DFT results

Mn–Bi pair (neutral atoms, isolated), lowest electronic state found, relative to the separated-atom limit by scalar-relativistic PBE0 (remark: not checked against measurements; lacks spin-orbit coupling, which matters here) => pair interaction energy at an interatomic distance of 1 Å 198.8 eV, pair interaction energy at an interatomic distance of 1.1 Å 131.7 eV, pair interaction energy at an interatomic distance of 1.2 Å 87.59 eV, pair interaction energy at an interatomic distance of 1.3 Å 58.18 eV, pair interaction energy at an interatomic distance of 1.4 Å 38.64 eV, pair interaction energy at an interatomic distance of 1.5 Å 25.40 eV
an isolated pair of neutral Hf and W atoms, lowest electronic state found, relative to the separate atoms by scalar-relativistic PBE0 (remark: not checked against measurements) => pair interaction energy at an interatomic distance of 0.9 Å 434.9 eV, pair interaction energy at an interatomic distance of 1 Å 255.7 eV